{"compound": "Hf2SnSO5", "system": "sheet", "method": "RPBE", "remark": "doubtful: it includes the strain energy of another functional's geometry", "enthalpy of mixing from the two-dimensional end members Hf2SnS6 and Hf2SnO6 of the same structure type [meV per atom]": 42.91}
{"compound": "PdNiGe2", "space_group": "Pmc21", "system": "(010) surface, 12.0 Å film", "method": "PBEsol", "D(E) averaged from about 0.2 eV below to about 0.2 eV above E_F [states/eV per atom]": 0.473}
{"compound": "MoP (11-20) surface", "space_group": "P-6m2, No. 187", "system": "8.1 Å thick film", "method": "PBEsol", "remark": "doubtful: it includes the strain energy of another functional's geometry", "specific surface energy [J m-2]": 2.71}
{"compound": "HfZr3N4", "space_group": "Pm-3m, No. 221", "system": "neutral V_Zr center, 32-atom simulation cell, with respect to the elemental phases", "method": "MACE-MPA-0 (machine-learned potential)", "E_f [eV]": 2.69}